When the reaction AlH2(acac)* → AlH(acac)* + H* on Ni(111) (acac: acetylacetonate) is calculated with rev-vdW-DF2 (remark: this method puts whole depositions too far uphill; a bond is so stretched that an adsorbate may be little more than its pieces; a pose with a barely broken bond is lower), the reaction energy for separately adsorbed reactants and products is -0.84 eV. When cyclo[CH(SiCl)CHCHCHCH]* → Cp(ads) + SiCl* on the Si-terminated (110) surface of Mo₃Si is calculated with optB88-vdW//rev-vdW-DF2 (remark: not checked against measurements), the reaction energy for separately adsorbed reactants and products is 0.07 eV. We ran rev-vdW-DF2//r2SCAN+rVV10 on the reaction O-SiH(NMe2)2* + NH2 → O-Si(NMe2)2* + NH3 (hydrogen abstraction by a radical; following O-H* + SiH(NMe2)3 → O-SiH(NMe2)2* + HNMe2; the grafted Si is bonded to one O of the surface) on α-cristobalite SiO₂(101) at a hydroxyl coverage of 4.9 nm⁻² (one OH per silanol Si) (1.63 nm² supercell) (remark: not checked against measurements) and found that its energy of reaction ΔEr (reactants and products both separated) is -0.85 eV, its net energy change for adsorption plus surface reaction, starting from separated reactants and excluding product desorption is -1.40 eV and its energy change on desorption of the product molecule (adsorbed → gas) is 0.55 eV. We ran RPBE//rev-vdW-DF2 on the bond scission of adsorbed CH₃O that gives HCHO* and H* on ruthenium (101̄1) (remark: not checked against measurements) and found that its reaction energy for separately adsorbed reactants and products is -0.10 eV. We ran rev-vdW-DF2//r2SCAN+rVV10 on the reaction Ru(dmbd)(CO)3 → Ru(dmbd)(CO)2* + CO* (Ru(dmbd)(CO)3 = tricarbonyl(2,3-dimethylbutadiene)ruthenium) on (2×1) oxygen-covered Mo(110) surface (½ ML in threefold sites) (1.12 nm² supercell) (remark: not checked against measurements; the product is barely a minimum) and found that its reaction energy to the adsorbed products, relative to the separated reactants is -1.77 eV. We ran rev-vdW-DF2//r2SCAN+rVV10 on the reaction Mo(cht)(CO)3 → Mo(cht)(CO)2* + CO* (Mo(cht)(CO)3 = tricarbonyl(cycloheptatriene)molybdenum) at a full inhibitor layer of 3-hexyne (bound by hexyne → C6H9* + ½ H2; 3.4 per nm²) on W(110) (clean surface) (1.48 nm² supercell) (remark: not checked against measurements; a product has no bond to the surface, and might desorb) and found that its reaction energy to the adsorbed products, relative to the separated reactants is 1.23 eV. We ran rev-vdW-DF2 on CHCHCHCHC* + O* -> CCHCHCHC* + OH* on Ir (211) (remark: not checked against measurements) and found that its reaction energy for separately adsorbed reactants and products is 0.01 eV. We ran rev-vdW-DF2//r2SCAN+rVV10 on the reaction Br* + H* → HBr(g) (recombinative desorption) at two bonded surface atoms (Si-Br and Si-H) on otherwise H-saturated Si(110) (1.25 nm² surface cell) (remark: not checked against measurements) and found that its reaction energy to the separated products is 2.90 eV, its ΔEr to the adsorbed product state, prior to desorption is 2.56 eV and its energy needed to release the adsorbed product into the gas phase is 0.35 eV.